Simulation summary

Within ωB97M-V/SMD//B3LYP-D4 with 12 explicit outer waters, [Al(C6H15NO3)(H2O)5]³⁺(aq) (octahedral, singlet, ligand bound by 1 alcohol O, protonated at alcohol O ×2 and amine N; ligand, in any protonation state: triethanolamine) is found to have a total IAO charge on the outer water molecules of 0.64 e.
Within ωB97M-V/SMD//B3LYP-D4 with 12 explicit outer waters, [MoO2(C2HO4)(C2H2O4)(C2O4)]- (solvent: water) (octahedral, singlet, ligand bound by 4 carboxyl O, protonated at carboxyl O ×3; ligand, in any protonation state: oxalate) is found to have a total IAO charge on the outer water molecules of 0.20 e.
Within ωB97M-V/SMD//B3LYP-D4 with 12 explicit outer waters, aqueous [Sn(C6H4O7)(H2O)]²⁻ (seesaw, singlet, ligand bound by 1 alcohol O and 2 carboxyl O; ligand, in any protonation state: citrate) is found to have a total IAO charge on the outer water molecules of -0.63 e.
Within ωB97M-V/SMD//B3LYP-D4 with 12 explicit outer waters, [WO2(C2H2O3)(OH)(H2O)]- (solvent: water) (octahedral, singlet, ligand bound by 1 alcohol O and 1 carboxyl O; ligand, in any protonation state: glycolate) is found to have a total IAO charge on the outer water molecules of -0.22 e.